First-principles data

InRbP [C2/m] by WC (remark: doubtful: it includes the strain energy of another functional's geometry) → formation energy from the elements -0.38 eV/atom
Al7Co2Fe2 [C2/m], (010) slab, 11.1 Å film by r2SCAN → near-Fermi-level density of states (DOS, window half-width ≈ 0.2 eV) 0.405 states/eV per atom, spin polarisation of the electronic states near the Fermi level -23.47 %, largest local magnetic moment (spin contribution) 2.259 μB
Au12Pd3Mg [P4/mmm], neutral V_Pd defect (site 1 of 2), 32-atom cell by PBEsol → near-Fermi-level density of states (DOS, window half-width ≈ 0.4 eV) 0.323 states/eV per atom
Sn2La5O12 [C2/m], neutral V_O defect (site 3 of 4), 38-atom cell, from the pure elements by SevenNet-l3i5 (machine-learned potential) → formation enthalpy 0.64 eV
Heusler AlFe2Ti by EAM (force field) → average volume per atom 13.8 A^3/atom
ordered AlTeBr0.5I0.5 [P1] by HSE06+D3 → theoretical energy gap 2.71 eV
thortveitite-type In2Ge2O7 [C2/m], Pt_Ge defect, 1 in 6 by PBEsol → a 6.545 angstrom, b 8.883 angstrom, length of lattice vector c 5.061 angstrom, mean distance between the dopant and its 4 nearest neighbours 1.944 angstrom, lattice volume change on a per-atom basis 0.581 %
V4MgO10 [P-1], W_V defect (4-fold site), 1 in 8 by r²SCAN+rVV10 → total spin moment ms of the cell 5 μB, largest local magnetic moment (spin contribution) 1.174 μB
ordered Sr0.5Ca0.5TiO3 [I-42m], neutral V_Ti defect, 40-atom cell, from the pure elements by SCAN (remark: doubtful: it includes the strain energy of another functional's geometry) → formation enthalpy 16.48 eV
ordered Mg0.4Cd0.4Hg0.2Te [Imm2] by r2SCAN → formation energy from the elements -0.68 eV/atom
AlHf4C2Sb [P-6m2], Ge_Sb defect, 1 in 4 by r2SCAN → a 3.311 angstrom, length of lattice vector c 14.05 angstrom, mean distance between the dopant and its 12 nearest neighbours 3.126 angstrom, lattice volume change on a per-atom basis -1.073 %
TiVO3 [P1], Hf substituting for Ti (site 3 of 4), 1 in 8 by PBEsol (remark: not the ground state; doubtful: the cell isn't fully relaxed) → near-Fermi-level density of states (DOS, window half-width ≈ 0.4 eV) 0.495 states/eV per atom, spin polarisation of the electronic states near the Fermi level 14.97 %, total spin moment ms of the cell 8.64 μB, largest local magnetic moment (spin contribution) 1.343 μB
Ru4Rh5 [I4/mmm], (110) surface, 11.3 Å film by optB88-vdW → workfunction 5.30 eV
Zn3PdY3Si2 [P31m], neutral Pd_i defect, 27-atom cell by r2SCAN → largest displacement magnitude among host-lattice atoms 0.519 angstrom
Cd6S5Se [P2/m], Te_Se defect, 1 in 4 by PET-OMat-S+D3(BJ) (machine-learned potential) → substitutional energy 0.76 eV
Mo8Ta [I4/mmm], W_Mo defect (next to 6 Mo and 2 Ta), 1 in 24 by optB88-vdW (remark: doubtful: it includes the strain energy of another functional's geometry) → substitutional energy 0.04 eV
NaLiTe [Pnma], (100) surface, 11.4 Å film by TASK → ionization potential 5.61 eV
ordered Zn0.5Hg0.5Se0.5Te0.5 [C2] by r2SCAN → mean interatomic distance between mercury and its 4 nearest neighbouring atoms 2.758 angstrom, mean interatomic distance between zinc and its 4 nearest neighbouring atoms 2.562 angstrom
Nb3W3PtAl [R3] by PET-OMat-S (machine-learned potential) → Voigt–Reuss–Hill shear modulus 91.16 GPa, Young's modulus E in the Hill approximation 239.1 GPa, highest phonon frequency at q = 0 for the cell used in the calculation 307.3 1/cm, mixing enthalpy with respect to Pm-3 W6PtAl and Pm-3 Nb6PtAl -1.231 meV/atom, ν_VRH 0.311, speed of sound (longitudinal, polycrystalline) 5.044 km/s
Pt4Si [P4/nmm], (100) surface, 5.9 Å film by HSEsol (remark: doubtful) → near-Fermi-level density of states (DOS, window half-width ≈ 0.2 eV) 0.574 states/eV per atom
In7Ag4Au [Amm2] by TM → near-Fermi-level density of states (DOS, window half-width ≈ 0.4 eV) 0.380 states/eV per atom
CuMoNb2 [P4/mmm], neutral Nb_Cu defect, 32-atom cell, from the pure elements by WC (remark: doubtful: it includes the strain energy of another functional's geometry) → formation enthalpy 0.13 eV
BiAlSe, 2D form by BEEF-vdW → EA 3.38 eV
BaIrPdO6 [P312] by r2SCAN → total magnetic moment per atom 0.33 μB/atom
GaIn5As3Sb3 [Cm], neutral As_In defect (site 2 of 5), 36-atom cell, from the pure elements by r2SCAN (remark: doubtful) → formation enthalpy 1.58 eV
InMg2N [P63/mmc], (11-20) slab, 4.8 Å film by HSE06 (remark: doubtful: it includes the strain energy of another functional's geometry) → E_surf 1.30 J/m²
Y6Ge3Se2Te [C2/m], neutral V_Se defect, 36-atom cell by PBEsol → near-Fermi-level density of states (DOS, window half-width ≈ 0.4 eV) 0.336 states/eV per atom
CdZn4Se4Te [I-4m2] by mBEEF (remark: doubtful: it includes the strain energy of another functional's geometry) → formation energy from the elements -0.67 eV/atom
Zn8Ir [I4/mmm], (100) slab, 16.3 Å film by HISS → theoretical energy gap 0.00 eV
Pt3Ru [P4/mmm], (110) slab, 5.8 Å film by HSE06 (remark: doubtful) → near-Fermi-level density of states (DOS, window half-width ≈ 0.2 eV) 0.703 states/eV per atom
CuGeNO [Pmc21], (010) surface, 13.5 Å film by PBEsol → ionization potential 5.73 eV
Pd4Sr2P3 [I-4m2], Te_P defect (4-fold site), 1 in 15 by r²SCAN+D3(BJ)-ATM → near-Fermi-level density of states (DOS, window half-width ≈ 0.4 eV) 0.373 states/eV per atom